Computed values

Task: estimate the HSE result for Al<sub>2</sub>SSn (space group I-42d, no. 122).
Answer: energy of formation -0.33 eV/atom

Q: What does MACE-MPA-0 (machine-learned potential) give for CInNbTi (space group P-3m1, no. 164)?
A: The energy of formation is -0.59 eV/atom.

Task: estimate the rSCAN result for O<sub>4</sub>ScTa (space group Cmmm, no. 65).
Answer: energy of formation -3.48 eV/atom

Task: estimate the vdW-DF-cx result for BiCa<sub>2</sub>O<sub>6</sub>Ta (space group Fm-3m, no. 225) (remark: doubtful: it includes the strain energy of another functional's geometry).
Answer: energy of formation -2.44 eV/atom

Task: estimate the HSE result for Rh2BiAsS2 (space group P21).
Answer: energy of formation -0.67 eV/atom

Task: estimate the PET-OMAD-S (machine-learned potential) result for Pb<sub>3</sub>SeTe<sub>5</sub>Zn<sub>3</sub> (space group P2/m, no. 10).
Answer: energy of formation -0.24 eV/atom

Q: What does r2SCAN+D3(BJ) give for MgNSe3 (space group R-3)?
A: The energy of formation is -0.10 eV/atom.

Q: What does GGA-PBEsol give for Cu<sub>2</sub>In<sub>2</sub>MgS<sub>5</sub> (space group P1, no. 1)?
A: The energy of formation is -0.67 eV/atom.

Q: What does r²SCAN give for Cu<sub>3</sub>Sc<sub>3</sub>Se<sub>8</sub>Si (space group P-4, no. 81)?
A: The energy of formation is -1.01 eV/atom.

Q: What does r²SCAN give for LaNbO<sub>6</sub>Pb<sub>2</sub> (space group C2/m, no. 12)?
A: The energy of formation is -2.50 eV/atom.

Q: What does r²SCAN give for Hf<sub>3</sub>NiP (space group Cmcm, no. 63)?
A: The energy of formation is -0.73 eV/atom.

Task: estimate the WC result for In<sub>2</sub>Lu (space group P6/mmm, no. 191) (remark: doubtful: it includes the strain energy of another functional's geometry).
Answer: energy of formation -0.35 eV/atom

Q: What does SCAN+rVV10 give for AgHgS (space group Ima2)?
A: The energy of formation is -0.07 eV/atom.

Q: What does WC give for CuGe<sub>2</sub>SSe<sub>2</sub> (space group P3m1, no. 156) (remark: doubtful: it includes the strain energy of another functional's geometry)?
A: The energy of formation is -0.22 eV/atom.

Q: What does HSE give for CrO<sub>6</sub>ScTi<sub>2</sub> (space group R3, no. 146) (remark: doubtful: it includes the strain energy of another functional's geometry)?
A: The energy of formation is -3.06 eV/atom.

Q: What does PET-OMat-S (machine-learned potential) give for GaB4Sb3P2 (space group R3m)?
A: The energy of formation is 0.20 eV/atom.

Task: estimate the r²SCAN result for In2AgSb (space group Amm2) (remark: doubtful: it includes the strain energy of another functional's geometry).
Answer: energy of formation 0.03 eV/atom

Task: estimate the MACE-MPA-0 (machine-learned potential) result for Ba<sub>3</sub>O<sub>5</sub>Ru (space group Immm, no. 71).
Answer: energy of formation -2.22 eV/atom

Task: estimate the optB88-vdW result for Pt<sub>2</sub>Se<sub>6</sub>Te (space group P-31m, no. 162) (remark: doubtful: it relaxed to a cell whose proportions differ from the given one's by over 8%).
Answer: energy of formation -0.21 eV/atom

Task: estimate the GGA-PBEsol result for AsBeK<sub>4</sub>P (space group R3m, no. 160).
Answer: energy of formation -0.37 eV/atom

Task: estimate the r²SCAN result for AuCd<sub>2</sub>LaPt (space group P4/nmm, no. 129).
Answer: energy of formation -0.63 eV/atom

Q: What does vdW-DF-cx give for B<sub>6</sub>MgV<sub>2</sub> (space group P6/mmm, no. 191) (remark: doubtful: it includes the strain energy of another functional's geometry)?
A: The energy of formation is -0.56 eV/atom.

Q: What does HSE give for CsB3S5 (space group P1)?
A: The energy of formation is -0.72 eV/atom.

Task: estimate the SevenNet-0 (machine-learned potential) result for BrHOSr (space group P6<sub>3</sub>mc, no. 186).
Answer: energy of formation -2.10 eV/atom

Q: What does GGA-PBEsol give for Al<sub>2</sub>B<sub>4</sub>PSb<sub>5</sub> (space group P3m1, no. 156)?
A: The energy of formation is 0.24 eV/atom.

Task: estimate the mBEEF result for Ga<sub>4</sub>PbSr<sub>2</sub>Zn<sub>3</sub> (space group P-4m2, no. 115) (remark: doubtful: it includes the strain energy of another functional's geometry).
Answer: energy of formation -0.36 eV/atom

Q: What does MACE-MPA-0 (machine-learned potential) give for AsCeORu (space group P4/nmm, no. 129)?
A: The energy of formation is -1.95 eV/atom.

Q: What does GGA-PBEsol give for Nb2Ru2GeSi (space group Pmc21)?
A: The energy of formation is -0.59 eV/atom.

Q: What does GGA-PBEsol give for Br<sub>2</sub>Cl<sub>2</sub>CuTl<sub>2</sub> (space group I4/mmm, no. 139)?
A: The energy of formation is -0.76 eV/atom.

Q: What does DFT-LDA give for Al<sub>3</sub>Mo<sub>3</sub>NbTi (space group Pmm2, no. 25) (remark: doubtful: it includes the strain energy of another functional's geometry)?
A: The energy of formation is -0.20 eV/atom.

Q: What does PET-OMat-S (machine-learned potential) give for AlInN<sub>5</sub>Y<sub>3</sub> (space group R3m, no. 160)?
A: The energy of formation is -1.16 eV/atom.

Task: estimate the rVV10 result for C<sub>6</sub>H<sub>9</sub>N<sub>3</sub>Te<sub>2</sub> (space group P2<sub>1</sub>, no. 4).
Answer: energy of formation 0.02 eV/atom